Computed values

AlLaTe2 in Pm, monoclinic, 600 K / r2SCAN+rVV10 / κL,a 2.4 W/(m K) / lattice thermal conductivity along [010] 2.5 W/(m K) / phonon thermal conductivity parallel to c 2.2 W/(m K)
Lu2GeO5 in C2/c, monoclinic, 300 K / r2SCAN / phonon thermal conductivity 2.5 W/(m K) / lattice thermal conductivity without isotope scattering 2.6 W/(m K) / lattice thermal conductivity at a grain size of 100 nm 2.0 W/(m K) / lattice thermal diffusivity αL 1.1 mm²/s / volumetric heat capacity at constant volume 2.36 MJ/(m³ K) / heat-capacity-weighted anharmonic linewidth-to-frequency ratio in percent 2.3
Sn2MgCa3 in Ibam, orthorhombic, 600 K / r2SCAN / κL,a 0.99 W/(m K) / lattice thermal conductivity along [010] 0.97 W/(m K) / phonon thermal conductivity parallel to c 1.3 W/(m K)
MnMg5Se6 in C2/m, monoclinic, 300 K / r2SCAN / phonon thermal conductivity 4.8 W/(m K) / lattice thermal conductivity without isotope scattering 4.8 W/(m K) / lattice thermal conductivity at a grain size of 100 nm 2.7 W/(m K) / lattice thermal diffusivity αL 2.5 mm²/s / volumetric heat capacity at constant volume 1.92 MJ/(m³ K) / heat-capacity-weighted anharmonic linewidth-to-frequency ratio in percent 3.3
rock-salt strontium polonide, 600 K / r2SCAN+rVV10 / phonon thermal conductivity 3.2 W/(m K) / lattice thermal conductivity without isotope scattering 3.2 W/(m K) / lattice thermal conductivity at a grain size of 100 nm 2.4 W/(m K) / lattice thermal diffusivity αL 3.0 mm²/s / volumetric heat capacity at constant volume 1.04 MJ/(m³ K) / heat-capacity-weighted anharmonic linewidth-to-frequency ratio in percent 3.0
MgMnSbO6 in P-31c, at 600 K / r2SCAN+U (remark: metallic, and in good metals electrons carry most of the heat; the lattice part leaves out scattering by electrons, so may be too high) / phonon thermal conductivity 2.7 W/(m K) / lattice thermal conductivity without isotope scattering 2.7 W/(m K) / lattice thermal conductivity at a grain size of 100 nm 2.3 W/(m K) / lattice thermal diffusivity αL 0.76 mm²/s / volumetric heat capacity at constant volume 3.55 MJ/(m³ K) / heat-capacity-weighted anharmonic linewidth-to-frequency ratio in percent 4.7
FeCuF6 in R-3, rhombohedral, 600 K / r2SCAN+U / phonon thermal conductivity 4.6 W/(m K) / lattice thermal conductivity without isotope scattering 4.7 W/(m K) / lattice thermal conductivity at a grain size of 100 nm 4.1 W/(m K) / lattice thermal diffusivity αL 1.4 mm²/s / volumetric heat capacity at constant volume 3.30 MJ/(m³ K) / heat-capacity-weighted anharmonic linewidth-to-frequency ratio in percent 4.1
AcLaO2Te in I4mm, tetragonal, 600 K / r2SCAN / phonon thermal conductivity 3.1 W/(m K) / lattice thermal conductivity without isotope scattering 3.1 W/(m K) / lattice thermal conductivity at a grain size of 100 nm 2.5 W/(m K) / lattice thermal diffusivity αL 1.8 mm²/s / volumetric heat capacity at constant volume 1.71 MJ/(m³ K) / heat-capacity-weighted anharmonic linewidth-to-frequency ratio in percent 3.5